First-principles data

α-Ga / DFT (LDA) / lowest optical phonon at the zone centre (negative if imaginary) 60.18 cm⁻¹
NiPtAg6Cu8 (Pm), ε_biax = +2.4% in the (010) plane, all other strains zero / DFT-PBEsol / density of states within about 0.4 eV of the Fermi level 0.415 states/eV per atom / mean in-plane stress, positive in tension 7.039 GPa